Computed values

VCuS2 (R3m, No. 160)
functional: r2SCAN
ratio of bulk to shear moduli (K/G): 1.61
longitudinal wave velocity: 5.93 km/s
transverse sound velocity: 3.45 km/s
mean sound velocity v_m: 3.83 km/s
T_Debye: 459 K
theoretical minimum κ_L: 1.2 W/mK